DFT results

We ran DFT (PBEsol) on trigonal Cs₃Br₂I in P-3m1 and found that its directionally averaged hole effective mass (harmonic mean) is 2.191 m0, its G_Hill is 5.27 GPa, its Young's modulus (Voigt–Reuss–Hill average) is 13.73 GPa, its elastic modulus C11 is 18.39 GPa and its elastic modulus C12 is 6.64 GPa.
When Sr2HgP2 in I4/mmm is calculated with DFT (PBEsol) (remark: without LO-TO splitting), the highest-frequency Γ mode without LO–TO splitting is 347 cm^-1.
We ran DFT (PBEsol) on tetragonal NbSbP₂O₁₀ in P4mm (-1.6% (001) biaxial strain) (remark: without LO-TO splitting) and found that its highest-frequency Γ mode without LO–TO splitting is 1192 cm^-1.
When tetragonal CuHg₂GaS₄ in I-4 is calculated with MVS, the directionally averaged hole effective mass (harmonic mean) is 0.378 m0.
We ran MEAM (force field) on tetragonal CoNi₅ in P4/mmm (uniaxial strain ε = +0.8% along [110]) and found that its V/N is 11.0 A^3/atom.
When tetragonal AgCu₈ in I4/mmm (+1.6% (001) biaxial strain) is calculated with DFT (PBEsol) (remark: doubtful), the E(ε) − E(0) is 1.639 meV atom⁻¹.
We ran r2SCAN+D4 on monoclinic KAgO₂ in C2/c (+1% (001) biaxial strain) and found that its V/N is 19.6 A^3/atom.
When rhombohedral ZnSb₂Se in R3m is calculated with HSE06+D3(BJ), the V/N is 27.1 A^3/atom.
We ran WC on hexagonal ZrCu₂Sn in P6₃/mmc (remark: doubtful: it includes the strain energy of another functional's geometry) and found that its formation enthalpy is -0.34 eV atom⁻¹.
We ran PET-MAD-S 1.6 (machine-learned potential) on Hf4SiGe3 in Pm and found that its K_0 is 128 GPa.
When stannite Ag₂ZnSiSe₄ is calculated with B3PW91, the calculated smallest direct gap is 1.754 eV.
We ran DFT (PBEsol) on tetragonal LaTi₂PdAu in I4mm and found that its formation enthalpy is -0.37 eV atom⁻¹.
We ran optB88-vdW on orthorhombic Ta₂VN₃ in Ima2 and found that its density of states within about 0.4 eV of the Fermi energy is 0.266 states/eV per atom.
We ran SCAN+rVV10 on orthorhombic Nb₃W₅ in Cmmm and found that its density of states within about 0.2 eV of the Fermi energy is 0.448 states/eV per atom.
We ran r2SCAN meta-GGA on GaB4P4Sb in I-4 (remark: without LO-TO splitting) and found that its highest-frequency Γ mode without LO–TO splitting is 736 cm^-1.
We ran LAK on tetragonal ZrInSn₂ in P4/mmm and found that its formation enthalpy is 0.03 eV atom⁻¹.